First-principles data

According to r2SCAN, orthorhombic MgNiGa₄ (Cmcm) has an E_form of -0.22 eV/atom.